Computed values

Cu on Si's site in 4H-SiC (P63mc) (4H polytype, hexagonal (h) Si site, charge -2, 1 unpaired electron) was studied in DFT (r2SCAN) (remark: rough, as its electronic state depends on the k-points), where its distance of the copper atom from its nominal lattice position equals 0.02 Å.